Computed values

formula, space group, system, theory, remark, result
rutile-type tungsten dioxide, -, -, DFT-r2SCAN, -, calculated energy gap 0.00 eV
CaLaCu2Si4, Amm2, -, DFT-PBEsol, -, formation energy from the elements -0.56 eV/atom
Sr2CeZrN4, P2/c, 2 + 2 superlattice, PET-OMat-S+D3(BJ) (machine-learned potential), -, atomic volume 15.6 Å3/atom
TaTiSi, "P4/mbm, No. 127", 1 + 1 superlattice, DFT-r2SCAN, -, N(E) within ~0.4 eV of EF 0.575 states/eV per atom
ScCo2Al2, I4/mmm, -, DFT-r2SCAN, -, theoretical density 4.783 g/cc; average nearest-neighbor distance 2.433 Å; unit cell dimension a 4.011 Å; c 9.354 Å; mean separation ⟨d⟩ between aluminum and its 5 closest neighbors 2.326 Å
Au3InBiSb, "Cmmm, No. 65", 1 + 1 superlattice, DFT-HSE06, -, calculated energy gap 0.00 eV
Co2AsTe2, -, two-dimensional structure, DFT (LDA), doubtful: it includes the strain energy of another functional's geometry, formation energy from the elements -0.25 eV/atom
HfAuIn, F-43m, -, DFT-r2SCAN, -, electron effective mass m* 0.36 mₑ
CoPdPt6Si2Ge2, "Pm, No. 6", 1 + 1 superlattice, DFT-HSE06, -, atomic volume 14.5 Å3/atom
CuInSeS, Pmm2, 1 + 1 superlattice, PET-MAD-S 1.6 (machine-learned potential), -, G_VRH 22.63 GPa; aggregate Young's modulus Y (VRH) 60.76 GPa; highest Gamma-point phonon wavenumber of the calculated cell 280.5 cm^-1; polycrystalline Poisson's ratio ν (Hill average) 0.343; longitudinal wave speed cL in a polycrystal 4.237 km s⁻¹; transverse wave speed cT in a polycrystalline solid 2.074 km s⁻¹
PdPtSi, "P6_3mc, No. 186", -, DFT-r2SCAN, -, N(E) within ~0.4 eV of EF 0.286 states/eV per atom
PdCuTe4, "P2/m, No. 10", -, optB88-vdW, doubtful: it includes the strain energy of another functional's geometry, formation energy from the elements -0.15 eV/atom
LaCmBr6, "P-6, No. 174", -, MVS, -, maximum atom-resolved spin moment 6.585 μ_B
MnSeTe, -, sheet, DFT-PBEsol, -, N(E) within ~0.2 eV of EF 0.547 states/eV per atom; spin polarization near the Fermi level 8.07 %; maximum atom-resolved spin moment 2.997 μ_B
ordered Zr2Te0.5Se0.5, "C2/m, No. 12", -, DFT-PBEsol, -, atomic volume 22.4 Å3/atom
In2SeS, P2/m, 1 + 1 superlattice, r2SCANh, -, median ħω of optical transitions 4.737 eV
Sc4Mn2Fe2Si3Ge, Pm, 4 + 4 superlattice, PBEsol+DMFT, -, calculated energy gap 0.00 eV
LaCoPt, "Imma, No. 74", -, PET-OMat-S (machine-learned potential), -, atomic volume 21.2 Å3/atom
Ir2Ni4Al2C, "P4/mmm, No. 123", -, TPSS, -, calculated energy gap 0.00 eV
YCu2Ni2In, "P-4m2, No. 115", 2 + 2 superlattice, PET-OMat-S (machine-learned potential), -, atomic volume 15.1 Å3/atom
NbSeS, "R3m, No. 160", 2 + 2 superlattice, HSE12, -, N(E) within ~0.4 eV of EF 0.571 states/eV per atom
NbPt3, "I4/mmm, No. 139", -, DFT-r2SCAN, -, N(E) within ~0.4 eV of EF 0.506 states/eV per atom
AgAsSe, "Pnma, No. 62", -, DFT-r2SCAN, -, atomic volume 25.6 Å3/atom
AuIn4Sb, R-3m, -, DFT-r2SCAN, -, calculated energy gap 0.00 eV